Simulation summary

Task: estimate the DFT-r2SCAN result for SrIr<sub>2</sub>Ge (space group #166).
Answer: volume per atom 18.4 A^3/atom

Q: What does DFT-HSE06 give for LaRhS3 (space group Pnma)?
A: The magnetization M is 0.00 μB/atom.

Task: estimate the an optimally tuned hybrid with spin-orbit coupling result for Lu2HgF8 (space group Cm).
Answer: calculated E<sub>g</sub> 7.75 eV

Task: estimate the DFT-r2SCAN result for NaLiTa2O6 (space group R3).
Answer: volume per atom 11.3 A^3/atom

Q: What does DFT-r2SCAN give for Sc2Rh2Ge (space group I4/mmm)?
A: The crystal density is 6.42 g/cm³, the decomposition energy (negative if stable) is 648 meV atom⁻¹, the cohesion energy is 4.98 eV/atom and the density of states at the Fermi level is 0.63 per eV per atom.

Q: What does r2SCAN, harmonic give for CsNbI<sub>4</sub>Cl<sub>2</sub> (space group #119)?
A: The frequency of the lowest-lying optic mode at the Brillouin-zone centre (r²SCAN, imaginary taken as negative) is -20 cm⁻¹, the r2SCAN wavenumber of the highest optical mode at Γ excluding the non-analytical term is 345 cm⁻¹, the minimum r2SCAN phonon frequency at cell-doubling zone-boundary points (negative if imaginary) is -8 cm⁻¹, the r2SCAN imaginary soft-mode frequency (most negative value, 0 if none) is -20 cm⁻¹ and the r²SCAN maximum phonon frequency ω<sub>max</sub> is 374 cm⁻¹.

Q: What does DFT-PBE give for Cs<sub>2</sub>RbMnCl<sub>5</sub> (space group #140)?
A: The calculated smallest valence-to-conduction band separation at the same k-point is 2.96 eV.

Q: What does DFT-PBE give for Rb<sub>3</sub>MnO<sub>4</sub> (space group #36)?
A: The volume per atom is 21.0 A^3/atom.

Task: estimate the r2SCAN+U, with Eu²⁺ and U = 5 eV result for CaEu<sub>2</sub>(BO<sub>3</sub>)<sub>2</sub> (space group #166).
Answer: electronic band gap from Hubbard-corrected r2SCAN with 4f states included 2.41 eV

Q: What does HSEsol give for Li<sub>2</sub>CaSiO<sub>4</sub> (space group #121)?
A: The calculated smallest valence-to-conduction band separation at the same k-point is 7.78 eV, the crystal density is 3.04 g/cm³ and the decomposition energy (negative if stable) is -17 meV atom⁻¹.

Task: estimate the DD-r2SCANH result for BPO4 (space group Pc).
Answer: calculated E<sub>g</sub> 11.68 eV

Q: What does DFT-r2SCAN give for Cs<sub>2</sub>AgTeCl (space group #194)?
A: The magnetization M is 0.00 μB/atom.

Task: estimate the r2SCAN fit to orders, Monte Carlo result for Li<sub>2</sub>MnCrO<sub>4</sub> (space group #15) (transition: Néel).
Answer: Néel temperature from energy mapping 157 K

Q: What does r2SCAN+rVV10 give for CdF<sub>2</sub> (space group #166)?
A: The shear modulus is 20 GPa and the tensile modulus is 53 GPa.
Experiment gives CdF2 (Fm-3m) a shear modulus of 33 GPa.

Q: What does DFT-r2SCAN give for TiMn<sub>6</sub>Ge<sub>6</sub> (space group #189)?
A: The crystal density is 6.09 g/cm³, the decomposition energy (negative if stable) is 167 meV atom⁻¹, the cohesion energy is 3.73 eV/atom and the density of states at the Fermi level is 0.47 per eV per atom.

Task: estimate the DFT-HSE06 result for Li<sub>2</sub>CrO<sub>3</sub> (space group #71).
Answer: volume per atom 8.1 A^3/atom